DFT results

- HfN7Zr6 [R-3m], pressure: 9 GPa: r²SCAN cell volume per atom 12 Å³ per atom
- AuPt4Ti5 [P4/mmm]: r²SCAN+rVV10 cell volume per atom 15 Å³ per atom
- Al2Ni [Fm-3m]: r²SCAN cell volume per atom 15 Å³ per atom
- As4CaGa2Sr2 [C2/m], under biaxial strain of -1.2% in the (001) plane: MACE-MPA-0 (machine-learned potential) cell volume per atom 25 Å³ per atom
- Hf2NSc [R3m]: r²SCAN cell volume per atom 18 Å³ per atom
- Au3CoSn4 [P-3m1]: r²SCAN cell volume per atom 21 Å³ per atom
- Pb2S3Sn2Te [Cm]: PBEsol cell volume per atom 26 Å³ per atom
- Al3Ca2Ga5 [Amm2], under biaxial strain of +2% in the (010) plane: PET-OMat-S (machine-learned potential) cell volume per atom 22 Å³ per atom
- MoSe2 [P21/m], under biaxial strain of -2.4% in the (001) plane: r²SCAN+D3(BJ) cell volume per atom 21 Å³ per atom
- Al2AsGa4Sb5 [C2], under biaxial strain of +1% in the (001) plane: HSE06 cell volume per atom 28 Å³ per atom
- Sc4InY2As7 [R-3m], at 4.5 GPa: PET-OMAD-S (machine-learned potential) cell volume per atom 20 Å³ per atom
- AlCoMg3PtY3 [P-6]: MACE-MPA-0 (machine-learned potential) cell volume per atom 22 Å³ per atom
- Mn5In2Al [I4/mmm]: MACE-MPA-0 (machine-learned potential) (remark: doubtful: it relaxed to a cell whose proportions differ from the given one's by over 8%) cell volume per atom 15 Å³ per atom
- C2H6N10S2 [P-1], pressure: 6 GPa: HSE06+D3(BJ) cell volume per atom 9 Å³ per atom
- Ni5In2 [Cccm], +1.5% biaxial strain in the (001) plane: PET-OMat-S (machine-learned potential) cell volume per atom 14 Å³ per atom
- Ca4GeNi4Si3 [R3]: MACE-MPA-0 (machine-learned potential) cell volume per atom 20 Å³ per atom
- FLiSeSr [P4/nmm]: PBEsol cell volume per atom 19 Å³ per atom
- LiTaF6 [P42/mcm]: r²SCAN0+SOC cell volume per atom 12 Å³ per atom
- MgTe7Zn6 [R3m]: PBEsol cell volume per atom 29 Å³ per atom
- Hf2Ta5 [I4/mmm]: MACE-MPA-0 (machine-learned potential) cell volume per atom 19 Å³ per atom
- Al5As4Sb [Imm2], under biaxial strain of +3.6% in the (001) plane: r²SCAN cell volume per atom 25 Å³ per atom
- Co3MnNi3Pt [Amm2], under biaxial strain of +0.5% in the (010) plane: SevenNet-l3i5 (machine-learned potential) cell volume per atom 12 Å³ per atom
- COS [R3m], pressure: 0.5 GPa: PET-OMat-S+D3(BJ) (machine-learned potential) cell volume per atom 20 Å³ per atom
- TaW5 [P4/mmm]: PBEsol cell volume per atom 16 Å³ per atom